First-principles data

Formula	Space group	System	Functional	Remark	Mean electron effective mass [electron masses]	observed
monoclinic BaGa₂O₄	Cc	-	LDA	-	0.36	-
InGa3Se4	Cm	+2.25% uniaxial strain along [100]	PBE+D3	-	0.11	-
monoclinic CuGaW₂O₈	C2/c	+2% equibiaxial strain in (100), other strain components zero	PBEsol	doubtful	1.98	-
orthorhombic Mg₃Hf₂O₇	Cmc2₁	+4.5% equibiaxial strain in (001), other strain components zero	vdW-DF-C09	-	0.37	-
YScIn2Al2N6	P3m1	-0.5% uniaxial strain along [0001]	PBEsol	-	0.52	-
rhombohedral TiMn₃O₆	R3	-	vdW-DF-cx	doubtful	2.24	-
Al3PAs2	P3m1	-	revPBE+D3	-	0.32	-
orthorhombic In₃P₂As	Imm2	-	PBEsol	doubtful: the gap is so narrow that the bands may be inverted	0.02	-
rhombohedral ordered K₀.₅Na₂Li₀.₅Sb	R-3m	-	PBEsol	-	0.08	-
orthorhombic Pb₃ZrTi₂O₉	Pmm2	-	LDA	doubtful	1.01	-
thenardite (Na2SO4)	Fddd	-	r²SCAN	-	0.53	-
hexagonal BN	P-6m2	-	LDA	doubtful: the k-points may have missed a band edge, or a crossing of bands	0.78	-
kyanite (Al2SiO5)	P-1	at 3 GPa	mBJ	-	0.46	-
CdZnTe2	P-4m2	-	PBEsol	-	0.07	-
monoclinic CuTe₂I	P2₁/c	[001], [010] shear strain component = +2.25%	PBEsol+D3(BJ)	doubtful	0.38	-
KLuTi2O6	Amm2	-	PBEsol+U	-	1.54	-
monoclinic ordered MgGe₀.₅Si₀.₅N₂	Pc	-1.6% strain applied along the [100] axis	PBEsol	-	0.30	-
tetragonal MgSnO₃	P4mm	-	mBJ	-	0.34	-
trigonal ordered CuIn₀.₅Al₀.₅Se₂	P-3m1	+2.25% strain applied along the [11-20] axis	GLLB-SC	-	0.16	-
AlGa3N4	P3m1	-0.75% uniaxial strain along [11-20]	PBEsol	-	0.20	-
orthorhombic Ba₂SnTiO₆	Amm2	+1% strain applied along the [001] axis	PBE	-	0.44	-
AlB3N4	Pm	+3.6% shear strain between [100] and [010]	LDA	-	0.62	-
BiSc₃Se₃Te₃	-	ultrathin sheet	rSCAN	-	0.87	-
rhombohedral GaScAl₂O₆	R3	-2.25% equibiaxial strain in (0001), other strain components zero	LDA	-	0.51	-
2H-WSe₂	-	[1-100], [0001] shear strain component = +4.5%	LDA	doubtful	0.44	-
cubic perovskite NaTaO₃	-	P = 8 GPa	PBE	doubtful	0.40	-
rutile TiO₂	P4₂/mnm	(001) biaxial strain, ε = -3%	PBE	doubtful	0.88	unstrained TiO2 (anatase, I41/amd): electron mass = 1 m_e (single crystal)
SnSe₂	-	ultrathin sheet	PW91	-	0.34	-
cubic Ti₄PdPt₃Sn₄	P-43m	at the lattice parameters of Ti₄PdPt₃Ge₄	PBEsol	-	1.19	-
orthorhombic ordered Ga₀.₇₅Al₀.₂₅As₀.₇₅Sb₀.₂₅	Pmm2	-	LDA	doubtful	0.04	-
rock-salt AgCl	-	+0.75% strain applied along the [110] axis	PBEsol	-	0.25	unstrained AgCl (Fm-3m): electron mass = 0.43 m_e (polaron)
rhombohedral Al4C3	R-3m	-	PBEsol	-	0.34	-